Computed values

- reaction Rh(cod)(Cp)* → Rh(Cp)* + cod* on Rh(211) precovered with 7.9 O per nm², 1.78 nm² cell, cod: 1,5-cyclooctadiene: r2SCAN+rVV10//rev-vdW-DF2 (remark: the same calculation in rev-vdW-DF2 missed its lab check on clean surfaces' barriers; DFT didn't follow the whole path; the slab's lower magnetic state isn't used) E<sub>TS</sub> − E(gas-phase reactant) -0.28 eV
- Ge(111) with one Cl on each top Ge atom, etch step (*Ge)3GeCl + Cl(g) → (*Ge)2GeCl2 + *Ge• (Cl• breaking the Ge-Ge back bond), cell area 1.25 nm²: rev-vdW-DF2//r2SCAN+rVV10 (remark: r2SCAN+rVV10 missed its lab check on barriers; a barrierless path may exist; a lower path may exist; its electronic state is in doubt; semilocal DFT tends to lower or remove radicals' barriers; the saddle may be that of another motion; without the halogen atom's spin-orbit coupling) ΔE<sub>TS</sub> (relative to the separated reactants) -0.37 eV
- the reaction CH3CHCH2* → CH2CHCH2* + H* on Al/Cu-terminated θ-CuAl2(101): RPBE//rev-vdW-DF2 E<sub>TS</sub> − E(gas-phase reactant) 0.93 eV
- burnt lime (Fm-3m), (110) cleavage, calcium and oxygen in the top layer of each fracture surface, split between planes spaced 1.69 Å apart: PBEsol on rescaled r2SCAN geometries (remark: not checked against measurements) relaxed W<sub>sep</sub> (1×1 cell, total for the two surfaces) 3.21 J/m2, unrelaxed cleavage energy (total for both faces) 3.55 J/m2, critical stress σ<sub>c</sub> for rigid cleavage, estimated at the r²SCAN peak-stress opening 21.5 GPa